Computed values

| Compound | Symmetry | Case | Functional | Remark | Result |
|---|---|---|---|---|---|
| amorphous In-Ga-Zn-O (In:Ga:Zn = 5:1:6) | - | O atom (bonded to 2 In and 2 Zn; 3.08 Å from the defect) at interstitial H (charge -1; as H on metal; nearest metals In at 1.9 Å, Zn at 1.9 Å, Zn at 3.0 Å, In at 3.1 Å and In at 3.3 Å) | HSE06 on r²SCAN geometries | such values missed their lab check; a learned potential made the glass; usually not the lowest form at this charge | ¹⁷O quadrupolar coupling constant C_Q 3.19 MHz |
| (111) surface of silicon with one H atop every top-layer Si atom | - | etch step H2O2(g) → H2O (near the surface, with no covalent bond to it) + O (on its neighbour Si and the site's own Si), with the surface's Si-Si (the named bond) parted (the first reaction of H2O2 near the Si-Si back bond of (*Si)2Si(OH)2; once the site has reacted with 1 H2O), 1.15 nm² cell | transition-state theory on HSE06-D3(BJ)//r²SCAN+rVV10 with a CCSD(T) cluster correction | r2SCAN+rVV10 missed its lab check on barriers; another bond may react more easily | log10 of the reaction rate per free site (s⁻¹) from the gas at 1 Torr and 25 °C -7.8; log10 of the reaction rate per free site (s⁻¹) from the gas at 1 Torr and 250 °C -4.0; log10 of the reaction rate per free site (s⁻¹) from the gas at 1 Torr and 600 °C -1.8; lg(k/s⁻¹) at 25 °C, reactant already adsorbed -4.2; lg(k/s⁻¹) at 250 °C, reactant already adsorbed 2.6; lg(k/s⁻¹) at 600 °C, reactant already adsorbed 6.3 |
| bare, unpassivated (110) RuAl | - | surface Ru atom (bonded to H, 6 Al and 4 Ru, and to C and Hf of the adsorbate; 0.2 Å above the adsorbate-free surface's top heavy atom) beside reacted HfCp(NMe2)3 (split into C11H22HfN3 (on Al and Ru) and H (on Ru)), coverage 1.00 per nm² | r²SCAN ΔSCF on r²SCAN+rVV10 geometries | its lab check passed, but had no case like this; its calibration, in a metal, may not carry over; other products may be lower | EB(Ru 3d5/2) (EF = 0, calibrated to one experimental line) 279.40 eV |
| CoSi2 | Fm-3m | free-standing 0.75 nm thick (110) film, 4 atomic layers | r²SCAN | this method missed its lab check on elements' work functions | work function Φ 5.04 eV |
| 4H-carborundum | - | substitutional Ba impurity at the C site (Ba_C), on the 2b site with 4 Si neighbours at a mean 1.88 Å | G₀W₀@r²SCAN + r²SCAN relaxation energies | the host's gap may be too narrow; not converged with the cell's size; not checked against measurements | trap level Et − Ev (−/2−) 2.86 eV |
| Sn atom inserted into amorphous Ta50Si20N30 | - | relaxed from the largest voids, mean over sites | PBEsol on r²SCAN geometries | not checked against measurements; a learned potential made the glass | solution energy with bulk tin as the reference state 1.65 eV |
| reaction dmbd* → CH3C(CH)C(CH2)CH3* + H* on Ru/Si-terminated CsCl-type RuSi(110) | - | dmbd: 2,3-dimethylbutadiene | harmonic transition-state theory on optB88-vdW//rev-vdW-DF2 | the same calculation in rev-vdW-DF2 missed its lab check on barriers | 200 °C forward rate constant, log10(k/s⁻¹) 0.7; 300 °C forward rate constant, log10(k/s⁻¹) 2.9; 400 °C forward rate constant, log10(k/s⁻¹) 4.4; log10 of the reverse rate constant in s⁻¹ at 300 °C, per site at unit coverages 5.4; reactive sticking coefficient at 300 °C (log10) -4.1 |
| decomposition of surface-bound CCHO to surface-bound CCO and hydrogen adatom on Ru(10-15) | - | - | harmonic transition-state theory on RPBE//rev-vdW-DF2 | - | 200 °C forward rate constant, log10(k/s⁻¹) 7.0; 300 °C forward rate constant, log10(k/s⁻¹) 8.2; 400 °C forward rate constant, log10(k/s⁻¹) 8.9; log10 of the reverse rate constant in s⁻¹ at 300 °C, per site at unit coverages 6.5 |
| otherwise clean Ge(001)-2×1, with one C atom as the first atom's partner in its dimer | - | reaction H* + H* → H2(g) (recombinative desorption) at neighbouring atoms of two dimers in one row (Ge-H and Ge-H), 2.56 nm² cell | r²SCAN+rVV10 | - | ZPVE correction to the activation barrier -0.12 eV; zero-point energy correction to the reaction energy to the separated products -0.12 eV |
| isolated system of one neutral ruthenium atom and one neutral cadmium atom | - | lowest electronic state found, relative to the separate atoms | scalar-relativistic PBE0 | not checked against measurements | interatomic potential at 0.8 Å 580.7 eV; interatomic potential at 0.9 Å 351.9 eV; interatomic potential at 1 Å 222.6 eV; interatomic potential at 1.1 Å 145.1 eV; interatomic potential at 1.2 Å 95.62 eV; interatomic potential at 1.3 Å 63.05 eV |
| free-standing (101) slab of polar orthorhombic (Pca21) Hf0.5Zr0.5O2 with 8 cation layers | - | polar axis c, Hf and Zr in alternate planes, 1×2 cell, with 3 × (F⁻ added on the positive face and O replaced by F on the negative face) per 74 Å² cell | r²SCAN+rVV10 | not checked against measurements | avg. cation Bader charge, cation layer no. 1 from positive polar face 2.63 e; avg. cation Bader charge, cation layer no. 2 from positive polar face 2.66 e; avg. cation Bader charge, cation layer no. 3 from positive polar face 2.67 e; avg. cation Bader charge, cation layer no. 4 from positive polar face 2.67 e; avg. cation Bader charge, cation layer no. 5 from positive polar face 2.67 e; avg. cation Bader charge, cation layer no. 6 from positive polar face 2.66 e |
| gas-phase dissociative ionization e⁻ + SiH2MeCl → SiH2Cl⁺ + CH3 + 2 e⁻ | - | - | PBE0-D3(BJ)//ωB97X-D3(BJ) | not checked against measurements | thermodynamic threshold (T = 0 K) 11.72 eV |
| clean Si(001) 2×1 | - | reaction As (second layer) + Si (top layer) → As (top layer) + Si (second layer) (direct exchange between the top two layers; the two bonded atoms swap places directly, with no adatom or vacancy to help), 2.36 nm² cell | r²SCAN+rVV10 | a bare dimer is flat rather than buckled in some state | ZPVE correction to the activation barrier -0.03 eV; ΔZPE of reaction 0.02 eV |
| an isolated pair of neutral Ti and As atoms | - | lowest electronic state found, classical scattering by the repulsive part of the potential, by centre-of-mass energy | scalar-relativistic LDA | not checked against measurements | cross section for momentum transfer at an energy of 100 eV 3.73 Å²; cross section for momentum transfer at an energy of 300 eV 2.28 Å²; cross section for momentum transfer at an energy of 1000 eV 1.14 Å²; cross section for momentum transfer at an energy of 3000 eV 0.574 Å² |
| clean (110) surface of molybdenum | - | surface Mo atom (bonded to 2 H and 10 Mo, and to Si of the adsorbate; 0.1 Å above the adsorbate-free surface's top heavy atom; one of 2 alike) beside reacted SiH4 (split into SiH (on Mo) and 3 × H (on Mo)), coverage 0.89 per nm² | PBEsol ΔSCF on r²SCAN+rVV10 geometries | its lab check passed, but had no case like this; other products may be lower | EB(Mo 3d5/2) (EF = 0, calibrated to one experimental line) 227.81 eV; Mo 3d5/2 relative binding energy (substrate line set to zero) -0.08 eV |
| the reaction AlCl3I* → AlCl3* + I* on Al/Sc-terminated Al3Sc(111) | - | - | rev-vdW-DF2 | this method missed its lab check | Ea from the adsorbed reactant 0.16 eV |